formula; space group; method; remark; E_form [eV atom⁻¹]
BAl6N6As; R3m; r2SCAN+SOC; doubtful: it includes the strain energy of another functional's geometry; -1.11